Computed values

| formula | space group | case | method | result |
|---|---|---|---|---|
| HfTiNb2N4 | P2/m, monoclinic | ε = +1% along [001], all other strain components zero | GGA-PBEsol | mean distance to the nearest neighbour 2.169 Å; shortest distance from Ti to its first shell of neighbours 2.144 Å; longest distance from Ti to its first shell of neighbours 2.153 Å |
| BaPbS2 | R-3m, rhombohedral | ε = -3% along [11-20], all other strain components zero | GGA-PBEsol | mean distance to the nearest neighbour 2.996 Å; shortest distance from Pb to its first shell of neighbours 2.969 Å; longest distance from Pb to its first shell of neighbours 3.020 Å |
| Cd2Zn6S7Se | P3m1, trigonal | (0001)-plane biaxial strain: +1.6%, cell clamped out of plane | GGA-PBEsol | mean distance to the nearest neighbour 2.369 Å; shortest distance from S to its first shell of neighbours 2.327 Å; longest distance from S to its first shell of neighbours 2.516 Å |
| β-cobalt monoaluminide | - | same cell size and shape as CoGa | GGA-PBEsol | mean distance to the nearest neighbour 2.459 Å; mean distance from the Al site to its 8 nearest neighbours 2.459 Å |